r²SCAN gives P-substituted 3C-SiC (F-43m) at a doping level of 3.0×10²¹ atoms/cm³ (6.25% of C lattice positions) (periodic dopants in the neutral charge state, lattice vectors of the r2SCAN-relaxed undoped host, spin-orbit effects omitted) (remark: the same calculation in HSE06 missed its lab check) a calculated change in the band gap (undoped host with as many electrons in jellium) of -0.027 eV, an optical effective mass (undoped host with as many electrons in jellium) of 0.411 m_e and a unscreened plasma energy (undoped host with as many electrons in jellium) of 3.18 eV.

DD-RSH-CAM gives Zr on In's site in bixbyite In2O3 in Ia-3 (on the 24d site with 6 O neighbours at a mean 2.19 Å) a distance from the Zr atom to its nearest neighbour, O (charge +1) of 2.06 Å and a displacement of the Zr atom from the lattice site (charge +1) of 0.00 Å.

rev-vdW-DF2//r2SCAN+rVV10 predicts that the reaction Mo(CO)6 → Mo(CO)6* (between the inhibitors) at a full inhibitor layer of (dimethylamino)trimethylsilane (bound by SiMe3(NMe2) → SiC5H14N* + ½ H2; 2.0 per nm²) on bare (110) face of molybdenum (surface cell area 1.54 nm²) (remark: not checked against measurements; the inhibitors move aside, over an unknown barrier; the top may be a constrained point on the way into the layer) has a transition-state energy (relative to the separated reactants) of 0.58 eV.

LAK on r2SCAN geometries predicts that an O atom (bonded to 1 Ga and 2 Zn; 3.03 Å from the defect) at an O vacancy holding one H (charge +1; as H on metal; the missing O was bonded to 1 In, 1 Ga and 1 Zn; nearest metals Ga at 1.6 Å, In at 2.1 Å, Zn at 2.4 Å, Zn at 3.2 Å and Zn at 3.3 Å) in amorphous InGaZnO_x (In/Ga/Zn molar ratio 1/1/2) (remark: such values missed their lab check; a learned potential made the glass) has a quadrupole coupling C_Q of ¹⁷O of 4.30 MHz.

HSE06 predicts that Fe migration by the interstitial mechanism in 4H-SiC in P63mc (path: the lowest for long-range travel within one plane, charge 0) (remark: a rival form or path lies close; the supercell may bias an open shell's anisotropy; not checked against measurements) has a lowest principal value of the saddle's elastic dipole less the ground state's orientation average (positive if it expands the crystal) of -3.3 eV, a middle principal value of the saddle's elastic dipole less the ground state's orientation average (positive if it expands the crystal) of 7.3 eV and a highest principal value of the saddle's elastic dipole less the ground state's orientation average (positive if it expands the crystal) of 18.5 eV.

LDA predicts that La-substituted m-phase Hf₀.₅Zr₀.₅O₂ (P21/c) with a La cation fraction of 6.25% and a compensating O-vacancy fraction of 1.56% (on a (001) polar-phase template at +2% epitaxial strain, in its own energetically favored orientation, one Hf₁₅Zr₁₅La₂O₆₃ quasirandom configuration) (remark: not checked against measurements) has a mean static permittivity (at fixed strain) of 19.3, a static permittivity normal to the film (at fixed strain, with its long axis in the film's plane and its twofold axis in the film's plane) of 22.1, a mean optical permittivity of 5.09, a lowest principal static permittivity (at fixed strain) of 16.3, a middle principal static permittivity (at fixed strain) of 19.4 and a highest principal static permittivity (at fixed strain) of 22.2.

PBE0-D3(BJ)/SMD//B3LYP-D4 predicts that the aq. reaction producing CH₃COOH + SiH₂F(OGeH₃) from CH₃C(O)OOH + SiH₂F(GeH₃) (undissociated species, c = 1 mol/L, pure H2O as implicit solvent only) (remark: checked against only a few measurements) has a Gibbs energy of reaction at 25 °C of -444.7 kJ/mol.

r2SCAN+rVV10 on rescaled rev-vdW-DF2 geometries gives one I atom in Pd(111) (substitutional site, top surface layer) (I displaced from the lattice site after relaxation) (remark: the same calculation in rev-vdW-DF2 missed its lab check on pure metals) a substitution energy (I taken from gaseous HI minus ½ H2, Pd returned to solid Pd) of -1.59 eV and a segregation energy (from the like site 4.5 Å deep, negative if this site is favored) of -2.00 eV.

r2SCAN ΔSCF predicts that a pair made of an aluminum monovacancy and germanium substituting for aluminum in alpha-aluminum(III) oxide (charge -2, atom: O with 3 Al at 1.76 to 1.84 Å, 2.1 Å from the defect) (remark: such values missed their lab check) has a core-level O 1s binding-energy shift (relative to the perfect crystal) of -1.67 eV, an initial-state part of the O 1s shift (relative to the perfect crystal) of -1.87 eV and a final-state (screening) part of the O 1s shift (relative to the perfect crystal) of 0.20 eV.

r2SCAN+rVV10 predicts that AlHMe2 adsorbed on Ru(0001), with a quarter layer of O in hcp hollows (2×2) (intact molecule, surface coverage 0.99 nm^-2) (remark: partly dissociated, with a bond stretched by over 18%; at best metastable, as a reacted form is lower in r2SCAN+rVV10) has a net Bader charge on the adsorbate of 0.43 e and a work function change on adsorption of -0.10 eV.

transition-state theory with Eckart tunneling on ωB97M-V//ωB97X-D3(BJ) gives the gas-phase ligand exchange Ru(dmpd)2 + AlH3 → RuH(dmpd) + AlH2(dmpd) (dmpd: 2,4-dimethylpentadienyl) (remark: not checked against measurements; in ωB97M-V at 300 °C it's limited by the products' separation, so only an upper bound; one step's saddle wasn't found in DFT) a log10 of the rate constant in cm³ molecule⁻¹ s⁻¹ (100 °C, high-pressure limit) of -30.2, a log10 of the rate constant in cm³ molecule⁻¹ s⁻¹ (200 °C, high-pressure limit) of -25.0, a log10 of the rate constant in cm³ molecule⁻¹ s⁻¹ (300 °C, high-pressure limit) of -21.6 and a log10 of the rate constant in cm³ molecule⁻¹ s⁻¹ (400 °C, high-pressure limit) of -19.2.

HISS gives interstitial oxygen in amorphous indium gallium zinc oxide (In:Ga:Zn = 5:1:3) (at a site where it rests at charge 0 as a peroxide ion, with O bonded to In at 2.15 Å, In at 2.15 Å, Ga at 2.33 Å, and O bonded to Ga at 1.91 Å, In at 2.51 Å) (remark: a learned potential made the glass; not checked against measurements, and a related check on crystals missed; one site in one model) a transition level below conduction band (0/-2) of 1.14 eV and a transition level above valence band (0/-2) of 1.98 eV.

PBEsol + transition-state theory with r2SCAN vibrations predicts that RhSi (rhodium monosilicide) in P2₁3 (Rh-rich by 0.2 at.%) (remark: the same calculation in r2SCAN missed its lab check on diffusion in compounds; a lower path may exist) has a Arrhenius activation energy at 300 °C of the net-transport (not tracer) diffusivity of Si of 1.14 eV, a log10 of the net-transport (not tracer) diffusivity of Si in cm²/s at 100 °C of -18.3, a log10 of the net-transport (not tracer) diffusivity of Si in cm²/s at 300 °C of -12.9 and a log10 of the net-transport (not tracer) diffusivity of Si in cm²/s at 400 °C of -11.4.

detailed balance with unit sticking on rev-vdW-DF2 gives Al(CH₃)ClF surface species on an Al₃Ta(110) slab with aluminum termination (remark: this method missed its lab check on binding energies) a log10 of the desorption rate constant in s⁻¹ (200 °C) of -3.6, a log10 of the desorption rate constant in s⁻¹ (300 °C) of 0.0 and a log10 of the desorption rate constant in s⁻¹ (400 °C) of 2.5.

HSE06 predicts that Ag on Si's site in alpha-quartz SiO2 in P3221 (charge -2, spin 1/2, about C2 symmetry, nucleus: Si with 4 O at 1.59 to 1.62 Å, 6.23 Å from the atom with the most spin, mean of 2 alike) (remark: the isotropic part lacks core polarization) has an isotropic ²⁹Si hyperfine coupling a of -0.83 MHz and an axial ²⁹Si hyperfine coupling b (A∥ = a + 2b) of -0.13 MHz.

ωB97M(2)//PBE0-D3(BJ) predicts that the gas-phase reaction SiClI3 → SiClI2 + I has a reaction enthalpy at 298 K of 284.3 kJ/mol.

r²SCAN predicts that an O atom (bonded to 2 Ga and 1 Zn; 2.71 Å from the defect) at interstitial H (charge -1; as H on metal; nearest metals Ga at 1.6 Å, Ga at 2.1 Å, Ga at 3.0 Å, Ga at 3.1 Å and Zn at 3.3 Å) in amorphous Ga-Zn oxide (Ga:Zn = 5:1) (remark: such values missed their lab check; a learned potential made the glass; usually not the lowest form at this charge; includes a lasting rearrangement of the glass) has a quadrupole coupling C_Q of ¹⁷O of 4.73 MHz and a field-gradient asymmetry η of 0.83.

PBEsol predicts that the 8-formula-unit cell of α-PbO₂-phase TiO₂ containing 2 La and 1 Mo in place of Ti atoms (most stable configuration found, fully relaxed cell) (remark: the same calculation in r2SCAN+rVV10 missed its lab check; the rutile cell is partly reconstructed; the α-PbO2-type cell is partly reconstructed; these methods wrongly put other TiO2 phases below rutile; the α-PbO2-type cell's phonons weren't tested) has an energy relative to the rutile phase of -208.3 meV per formula unit.

HSE06+D3(BJ)//r2SCAN+rVV10 predicts that a 4-atom Mo cluster on Si(111), with one CH3 on each top Si atom (lowest form found, unreacted with the surface) (remark: the same calculation in r2SCAN+rVV10 missed its lab check; an atom lies within the surface; includes the cost of raising sunken adatoms to the surface; rests on an intact structure that is metastable against reacting with the surface) has a binding energy per atom against isolated adatoms (positive if bound) of 0.01 eV.

r2SCAN+rVV10 predicts that NF₃(ads) on β-Si₃N₄(0001), surface termination 6.0 OH/nm² + 6.0 NH/nm² (intact molecule, surface coverage 0.67 nm^-2) (remark: the surface is metastable, as it has a lower form) has a deformation energy of the surface of 0.00 eV, a deformation energy of the adsorbate of 0.00 eV, an interaction energy of the deformed adsorbate and surface of -0.30 eV, a nonlocal dispersion term of the adsorption energy of -0.18 eV, a zero-point energy change on adsorption of 0.02 eV and a highest harmonic wavenumber of the adsorbate of 1049 cm-1.

r2SCAN+rVV10 gives one HCl molecule in amorphous SiOCN containing 11 atomic percent hydrogen (modeled as Si₄₀O₄₀N₁₈C₁₀H₁₄) (at rest in the lowest-energy site of one cell, centered 2.78 Å from the nearest atom of the pristine glass, shortest contact H–O 1.80 Å) (remark: the glass is a bond-switching model; for the intact gas, which may also react with the glass) a harmonic wavenumber of the guest with the glass held still (highest mode) of 2590 cm-1, a harmonic wavenumber of the guest with the glass held still (2nd highest mode) of 530 cm-1, a harmonic wavenumber of the guest with the glass held still (3rd highest mode) of 460 cm-1, a harmonic wavenumber of the guest with the glass held still (4th highest mode) of 120 cm-1, a harmonic wavenumber of the guest with the glass held still (5th highest mode) of 80 cm-1 and a harmonic wavenumber of the guest with the glass held still (6th highest mode) of 50 cm-1.

r²SCAN predicts that a Ga atom (bonded to 4 O; 2.72 Å from the defect) at an O vacancy holding two H (charge 0; as two H on metals; the missing O was bonded to 1 In and 3 Zn; nearest metals Zn at 1.9 Å, Zn at 2.1 Å, Zn at 2.3 Å, In at 2.6 Å and Zn at 3.1 Å) in amorphous In-Ga-Zn oxide (In:Ga:Zn = 1:1:4) (remark: such values missed their lab check; a learned potential made the glass) has a quadrupole coupling C_Q of ⁷¹Ga of 13.1 MHz and a field-gradient asymmetry η of 0.66.

DD-PBE0 on HSE06 geometries predicts that an oxygen monovacancy in monoclinic zirconium(IV) oxide in P2₁/c (charge -1, spin 1/2, on the O site with 4 Zr at a mean 2.21 Å, about C1 symmetry, nucleus: Zr with 6 O at 2.11 to 2.22 Å, 3.31 Å from the atom with the most spin) (remark: hardly checked against measurements for such a metal; the orbital term is left out, and may be large; the isotropic part lacks core polarization) has an axial ⁹¹Zr hyperfine coupling b (A∥ = a + 2b) of -8.05 MHz.

LAK on r2SCAN geometries predicts that a Ga atom (bonded to 4 O; 2.98 Å from the defect) at interstitial H (charge -1; as H on metal; nearest metals Zn at 1.7 Å, Ga at 1.8 Å, Zn at 2.7 Å, Ga at 2.9 Å and Zn at 3.0 Å) in amorphous InGaZnO₄ (remark: such values missed their lab check; a learned potential made the glass; usually not the lowest form at this charge) has a quadrupole coupling C_Q of ⁷¹Ga of 11.7 MHz.